{"formula": "α-zirconium", "case": "(10-10) face, film 11.0 angstroms in thickness", "expt.": "Zr (α (hcp), P63/mmc): mean surface energy = 1.9 J/m²", "xc": "DFT-PBE", "remark": "doubtful: it includes the strain energy of another functional's geometry", "surface energy [J/m²]": 1.7}
{"formula": "PtCuAl4", "sg": "I422", "case": "(100) face, film 12.1 angstroms in thickness", "xc": "EAM (force field)", "surface energy [J/m²]": 1.3}
{"formula": "B33 ZrNi", "sg": "Cmcm", "case": "(010) face, film 4.9 angstroms in thickness", "xc": "DFT-PBEsol", "surface energy [J/m²]": 1.7}
{"formula": "zabuyelite (Li2CO3)", "sg": "C2/c", "case": "(001) surface, 11.2 Å film", "xc": "PET-OMAD-S (machine-learned potential)", "surface energy [J/m²]": 0.2}
{"formula": "MnNiAs", "sg": "F-43m", "case": "(110) face, film 8.0 angstroms in thickness", "xc": "SevenNet-0 (machine-learned potential)", "surface energy [J/m²]": 1.2}
{"formula": "TaNbN2", "sg": "P-6m2", "case": "(11-20) surface, 7.4 Å film", "xc": "DFT-PBEsol", "surface energy [J/m²]": 2.9}
{"formula": "zinc-blende gallium(III) phosphide", "case": "(110) face, film 11.5 angstroms in thickness", "expt.": "surface energy = 1.9 J/m² (zinc-blende, (110) face)", "xc": "MACE-MPA-0 (machine-learned potential)", "surface energy [J/m²]": 0.7}
{"formula": "rock-salt indium(III) nitride", "case": "(001) face, film 4.6 angstroms in thickness", "xc": "WC", "remark": "doubtful: it includes the strain energy of another functional's geometry", "surface energy [J/m²]": 0.9}
{"formula": "SrLa", "sg": "P-6m2", "case": "(11-20) face, film 7.7 angstroms in thickness", "xc": "PET-MAD-S 1.6 (machine-learned potential)", "surface energy [J/m²]": 0.6}
{"formula": "Hf3TiCN3", "sg": "P4mm", "case": "(110) face, film 6.8 angstroms in thickness", "xc": "r²SCAN+rVV10", "remark": "doubtful: it includes the strain energy of another functional's geometry", "surface energy [J/m²]": 1.9}
{"formula": "Zn2SeTe", "sg": "P3m1", "case": "(11-20) face, film 6.3 angstroms in thickness", "xc": "DFT-PBE", "surface energy [J/m²]": 0.2}
{"formula": "anatase hafnium dioxide", "sg": "I4_1/amd", "case": "(110) face, film 4.2 angstroms in thickness", "xc": "BLYP", "remark": "doubtful: it includes the strain energy of another functional's geometry", "surface energy [J/m²]": 1.8}
{"formula": "rock-salt scandium phosphide", "sg": "Fm-3m", "case": "(110) face, film 7.4 angstroms in thickness", "xc": "DFT-PBEsol", "surface energy [J/m²]": 1.7}
{"formula": "GeHfO4", "sg": "Cmmm", "case": "(100) face, film 13.1 angstroms in thickness", "xc": "DFT-PBE", "surface energy [J/m²]": 0.8}
{"formula": "CdSnAs2", "sg": "R-3m", "case": "(11-20) surface, 6.0 Å film", "xc": "DFT (LDA)", "surface energy [J/m²]": 0.9}
{"formula": "rock-salt MgS", "sg": "Fm-3m", "case": "(001) surface, 10.4 Å film", "xc": "DFT-r2SCAN", "remark": "doubtful: it includes the strain energy of another functional's geometry", "surface energy [J/m²]": 0.5}